Task: estimate the DFT-r2SCAN result for Zr4InSi4 in Immm, orthorhombic.
Answer: weight gain in the first step of aluminum uptake 27.3 %